Formula; Space group; Functional; Result
Sr2Ca2P2O; I4/mmm; r²SCAN; "3p orbital population per P atom (occupied states) 5.0; centre of gravity of the occupied P 3p states with respect to the top of the valence band -1.05 eV; 2p orbital population per O atom (occupied states) 5.4; centre of gravity of the occupied O 2p states with respect to the top of the valence band -3.40 eV"
Pd8ZnAl2; C2/m; r²SCAN; absorptive part ε_2 of the interband dielectric function averaged from 800 to 2500 nm 32